| compound | symmetry | system | functional | remark | E_form [eV] |
|---|---|---|---|---|---|
| Mg3RhZn8 | Cm | neutral Zn vacancy (site 3 of 4), 36-atom cell, from the pure elements | DFT (r2SCAN) | doubtful: a label or description may not fit the structure that was computed | 0.4 |
| RuIr₆Ga | P4/mmm | neutral boron in an interstitial position (Bᵢ), 32-atom supercell, elemental reference states | MACE-MPA-0 (machine-learned potential) | - | 0.1 |
| Ca₂ScRh₇P₃ | I4̄m2 | neutral phosphorus vacancy (V_P) (4-fold site), 26-atom supercell, elemental reference states | DFT (PBEsol) | - | 3.1 |
| V6AlSn | Pm-3 | neutral Sn vacancy, 32-atom cell, from the pure elements | hybrid DFT (HSE06) | doubtful: it includes the strain energy of another functional's geometry | 3.9 |
| RhNi₄CuAl₆ | Amm2 | neutral antisite copper on the nickel sublattice (Cu_Ni) (site 2 of 4), 24-atom supercell, elemental reference states | rVV10 | doubtful: it includes the strain energy of another functional's geometry | 1.0 |
| Pb₅SSe₃Te | I4mm | neutral lead vacancy (V_Pb) (next to 5 Se and 1 Te), 30-atom supercell, elemental reference states | DFT (r2SCAN) | - | 2.7 |
| Al₈PAs₅Sb₂ | Cm | neutral antimony vacancy (V_Sb) (site 1 of 2), 48-atom supercell, elemental reference states | MS0 | doubtful: it includes the strain energy of another functional's geometry | 2.7 |
| Sn3Si4Ge7 | Imm2 | neutral Sn vacancy (site 3 of 3), 28-atom cell, from the pure elements | DFT (PBEsol) | - | 2.4 |
| NaAgGa₂S₄ | I4̄ | neutral gallium vacancy (V_Ga) (site 2 of 2), 32-atom supercell, elemental reference states | hybrid DFT (HSE06) | doubtful: it includes the strain energy of another functional's geometry | 6.2 |
| Sc6As3PS2 | C2/m | neutral Sc interstitial, 36-atom cell, from the pure elements | SG4 | doubtful: it includes the strain energy of another functional's geometry | 3.7 |
| NbOBrI₂ | C2 | neutral iodine vacancy (V_I) (site 1 of 2), 30-atom supercell, elemental reference states | optPBE-vdW | doubtful: it includes the strain energy of another functional's geometry | 1.7 |
| Ti2CrCo | P4/mmm | neutral Ti-on-Co antisite, 32-atom cell, from the pure elements | PET-OMat-S (machine-learned potential) | - | 1.5 |
| In₂Ga₂STe₅ | Cm | neutral native gallium interstitial (Gaᵢ), 30-atom supercell, elemental reference states | hybrid DFT (HSE06) | doubtful: it includes the strain energy of another functional's geometry | 1.2 |
| TiNb₄WC₄ | P1̄ | neutral niobium vacancy (V_Nb) (site 1 of 2), 30-atom supercell, elemental reference states | SevenNet-0 (machine-learned potential) | - | 3.4 |
| SrPt4Ge2 | P42/mnm | neutral Ge vacancy, 28-atom cell, from the pure elements | PET-OMat-S (machine-learned potential) | - | 1.8 |
| TiV2WSi8 | P2 | neutral Si vacancy (site 1 of 8), 36-atom cell, from the pure elements | PET-OMAD-S (machine-learned potential) | - | 1.8 |
| La₄BiAs₂Se | P2/m | neutral antisite arsenic on the selenium sublattice (As_Se), 32-atom supercell, elemental reference states | vdW-DF-cx | doubtful: it includes the strain energy of another functional's geometry | 1.1 |
| MgZn7S7Te | P1 | neutral Mg-on-Zn antisite (site 2 of 7), 32-atom cell, from the pure elements | DFT (PBEsol) | - | -1.0 |
| Pt₇Al | Fm3̄m | neutral aluminum vacancy (V_Al), Al-rich case, periodic cell with 32 atoms | DFT (r2SCAN) | doubtful | 2.8 |
| Ga₂Al₄N₅P | P3m1 | neutral native nitrogen interstitial (Nᵢ), 36-atom supercell, elemental reference states | PET-OMat-S (machine-learned potential) | - | -0.4 |
| Sr₂Ca₆IrPd | Fm3̄m | neutral antisite iridium on the calcium sublattice (Ir_Ca), 40-atom supercell, elemental reference states | hybrid DFT (HSE06) | doubtful: it includes the strain energy of another functional's geometry | 0.5 |
| RbMnVBr₆ | P312 | neutral bromine vacancy (Vac_Br), 27-atom supercell, elemental reference states | r²SCAN+rVV10 | doubtful: it includes the strain energy of another functional's geometry | 1.5 |
| KNaSn2Cl6 | R3 | neutral Na-on-Sn antisite (3-fold site), 30-atom cell, from the pure elements | PET-OMat-S+D3(BJ) (machine-learned potential) | - | -1.2 |
| Au₈Cu | I4/mmm | neutral antisite copper on the gold sublattice (Cu_Au) (next to 10 Au and 2 Cu), Cu-rich case, periodic cell with 27 atoms | SevenNet-l3i5 (machine-learned potential) | - | 0.0 |
| TaRu₂Pt | P4/mmm | neutral tantalum vacancy (V_Ta), 32-atom supercell, elemental reference states | DFT (r2SCAN) | - | 5.0 |
| Pt₅Al | P6̄2m | neutral platinum vacancy (V_Pt) (next to 2 Al and 10 Pt), Al-rich case, periodic cell with 36 atoms | MACE-MPA-0 (machine-learned potential) | - | 0.6 |
| Ga₄Al₃P₄As₃ | Imm2 | neutral phosphorus vacancy (V_P) (site 1 of 4), 28-atom supercell, elemental reference states | DFT (r2SCAN) | - | 4.5 |
| Zr₃CoPtNiAl₃ | P3 | neutral native cobalt interstitial (Coᵢ), 27-atom supercell, elemental reference states | DFT (PBEsol) | - | 2.2 |
| Zr₄SnPN₂ | P6̄m2 | neutral oxygen in an interstitial position (Oᵢ), 32-atom supercell, elemental reference states | N12 | doubtful: it includes the strain energy of another functional's geometry | -2.4 |
| MgBeZn₂O₄ | I4̄2m | neutral antisite beryllium on the zinc sublattice (Be_Zn), 40-atom supercell, elemental reference states | PET-OMat-S (machine-learned potential) | - | -2.1 |
| ordered HfS₁.₅Te₀.₅ | - | neutral hafnium vacancy (V_Hf) (4-fold site) in a sheet, 36-atom supercell, elemental reference states | DFT (PBEsol) | doubtful: this method may have relaxed the cell to another structure than the given one | 5.8 |
| Sc₂ZrCo₃ | P3̄m1 | neutral antisite cobalt on the zirconium sublattice (Co_Zr), 36-atom supercell, elemental reference states | DFT (r2SCAN) | - | 1.7 |